When a neutral In vacancy (site 2 of 2) in TiIn₂ZnO₆ in R3 (40-atom supercell, elemental reference states) is calculated with PBEsol, the defect formation enthalpy ΔHf is 7.7 eV.

We ran PBEsol on a neutral Ga antisite on the Al site in Al₂GaIn₂N₅ in I4̄m2 (50-atom supercell, elemental reference states) and found that its defect formation enthalpy ΔHf is 1.7 eV.